Computed values

PBEsol on r2SCAN geometries gives Ag in solid solution in cubic CoSi2 [Fm-3m] (rich limits set by the pure elements or spontaneous vacancies, ignoring other compounds) (remark: the same calculation in r2SCAN missed its lab check; this route is in doubt) a Co-rich equilibrium activation enthalpy of diffusion via V_Co, with its most stable site as the zero of energy of 5.57 eV, an equilibrium activation energy Q for diffusion via Si vacancies in the Co-rich limit, measured from its lowest-energy site of 2.28 eV, an equilibrium activation energy Q for diffusion via Co vacancies in the Si-rich limit, measured from its lowest-energy site of 2.78 eV and a Si-rich equilibrium activation enthalpy of diffusion via V_Si, with its most stable site as the zero of energy of 4.70 eV.